At the HSE06 on r2SCAN geometries level, Sn-doped 4H-SiC (P6₃mc, 1.3×10²¹ cm⁻³, 2.78% of C sites substituted) (periodic array of neutral dopants, site beside 4 Si (hexagonal), at the undoped r2SCAN lattice, site symmetry 3m, no spin-orbit coupling) (remark: not checked against measurements; another form is close in energy, and other methods may prefer it; the valence band edge is ill-defined) shows a computed mean energy of the second-lowest impurity band in the gap (above the valence band edge) of 0.76 eV, a computed bottom of the second-lowest impurity band in the gap (above the valence band edge) of 0.54 eV, a computed top of the second-lowest impurity band in the gap (above the valence band edge) of 1.41 eV, a filling of the second-lowest impurity band in the gap of 100 %, a share on Sn of the second-lowest impurity band in the gap of 33 % and a share on Sn's neighbors of the second-lowest impurity band in the gap of 20 %.

At the ωB97M-V//ωB97X-D3(BJ) level, the gas-phase fragmentation [W(CF3)F5]⁺ (rearranged structure) → F⁺ + W(CF3)F4 (remark: not checked against measurements) shows a dissociation energy D_0 of 12.58 eV.

According to r2SCAN+rVV10//rev-vdW-DF2, the cyclo[C(O)CCHCHCH] surface species on copper (111) (remark: the same calculation in rev-vdW-DF2 missed its lab check) has a reaction energy to form it from the gases H2O, CH4 and H2 of 7.82 eV.

At the scalar-relativistic r2SCAN level, an isolated pair of neutral Ne and Ta atoms (lowest electronic state found, spin-unrestricted) shows a difference between the numbers of majority- and minority-spin electrons at 1.2 Å of 1, a difference between the numbers of majority- and minority-spin electrons at 1.3 Å of 3, a difference between the numbers of majority- and minority-spin electrons at 1.4 Å of 3, a difference between the numbers of majority- and minority-spin electrons at 1.5 Å of 3, a difference between the numbers of majority- and minority-spin electrons at 1.6 Å of 3 and a difference between the numbers of majority- and minority-spin electrons at 1.8 Å of 3.

At the rev-vdW-DF2 + harmonic transition-state theory level, outward C diffusion at Rh(110) (1.6 C atoms/nm², from its most stable site 2.15 to 4.3 Å deep to that up to 2.15 Å deep) shows a log10 of the rate coefficient in 1/s at 200 °C of -3.9, a log10 of the rate coefficient in 1/s at 300 °C of -0.9 and a log10 of the rate coefficient in 1/s at 400 °C of 1.1.

According to PBE0-D3(BJ)//ωB97X-D3(BJ), the gas-phase ion-pair formation e⁻ + GeCl3(OPh) → GeCl3⁻ + OPh⁺ + e⁻ (remark: not checked against measurements) has a 0 K thermochemical limit for the reaction of 7.64 eV.

At the r2SCAN+rVV10 level, the reaction HfCp2Me2 → Hf(C5H5)2Me* + Me* (HfCp2Me2 = bis(cyclopentadienyl)dimethylhafnium) at a full inhibitor layer of bis(dimethylamino)dimethylsilane (bound by SiMe2(NMe2)2 → SiC4H12N* + C2H6N*; 1.3 per nm²) on clean W(110) surface (1.48 nm² cell) (remark: not checked against measurements; the inhibitors move aside, over an unknown barrier) shows a ΔE_rxn (separated reactants → adsorbed products) of 0.84 eV.

According to r2SCAN on r2SCAN+rVV10 geometries, a surface Mo atom (bonded to 10 Mo, and to Ti of the adsorbate; level with the adsorbate-free surface's top heavy atom; one of 2 alike) beside the adsorbed product of the step Ti(NMe2)4 → Ti(NMe2)3* + NMe2* on clean Mo(110) surface (coverage 0.89 per nm²) (remark: the product may have lower forms) has a ground-state Bader charge of Mo of -0.23 e, a Bader charge on Mo in the core-hole state, including the charge of the hole of -0.68 e and an initial-state Mo 3d5/2 CLS range over like atoms (max − min) of 0.18 eV.

At the ωB97X-D3(BJ) level, gaseous InCl2(OMe) (name: dichloro(methoxo)indium) shows a Hirshfeld charge of the indium atom of 0.73 e, a minimum Hirshfeld charge on a single Cl atom of -0.24 e, a most positive Hirshfeld charge on a single Cl atom of -0.23 e and a total Hirshfeld charge of the OCH₃ ligand of -0.26 e.

At the DFT-HSE06 level, interstitial Os (Os_{i}) in diamond cubic silicon (charge 0, spin 1, about Td symmetry, nucleus: Si with 4 Si at 2.35 to 2.36 Å, 5.95 Å from the atom with the most spin, mean of 12 alike) (remark: the isotropic part lacks core polarization) shows a ²⁹Si isotropic hyperfine coupling constant of -3.68 MHz and an anisotropic HF interaction constant b for ²⁹Si (defined by A∥ = a + 2b) of -0.35 MHz.

According to r2SCAN+rVV10, single Ag atom on freestanding monolayer h-BN with one N vacancy (where it lands from above) (remark: this method missed its lab check) has an out-of-plane position relative to the sheet center plane of 2.09 Å.

According to RPBE-D3//r2SCAN+rVV10, MoF6 adsorbed on amorphous InGaZnO4 with 6.9 OH per nm² (coverage 0.86 per nm², reacted: MoOF6 (with O from the surface, on In and Zn)) (remark: not checked against measurements; one small patch, and a learned potential made the glass; the surface is metastable, as it has a lower form; other products may be lower) has an adsorption energy with surface reaction, referenced to the gas-phase molecule (exothermic negative) of -1.56 eV.

At the ωB97M-V/SMD//B3LYP-D4 level, the first intermediate in the aqueous oxidation of the Ge-Si bond of Ge(OSiH3)2(SiH3)-SiH3 (a cluster model of SiGe under its native oxide) by peracetic acid (3 further explicit waters, etchant at 1 mol/L, multistep oxidation; at this point: adduct) shows a Wiberg bond index of the Ge–Si bond to the leaving group of 0.93, an IAO charge on the central Ge atom of 0.82 e and a partial charge on the leaving silicon from intrinsic atomic orbital analysis of 0.43 e.

According to binary-encounter-Bethe (BEB) theory on Hartree-Fock orbitals with an ωB97M-V threshold, gaseous SiFI2 (name: fluorodiiodosilyl radical) (remark: not checked against measurements) has a maximum total electron-impact ionization cross section of 13.5 Å² and an electron energy at the peak of the ionisation cross section of 60 eV.

At the rev-vdW-DF2 level, the loss of the N(CH3)2 ligand from Al(N(CH3)2)(CH3)2* to form Al(CH3)2* and N(CH3)2* on the Al-terminated (110) surface of Al3Ti (remark: this method puts whole depositions too far uphill) shows a reaction energy relative to isolated adsorbed species, without coadsorbate interactions of 0.07 eV.

According to DFT-PBEsol, the coincidence interface of Rh(111) with O-terminated α-quartz SiO2(0001) (matched at 13:4 surface cells, rotated by 13.9°, SiO2 strained by -1.5% and -1.5%) (remark: the same calculation in r2SCAN missed its lab check; an idealized interface; the bare oxygen-rich face may have a lower form; its electronic or magnetic state is unsure; the clean interface may be only metastable) has a work of separation along the original interface plane, each face keeping its interfacial atoms of 3.80 J m⁻².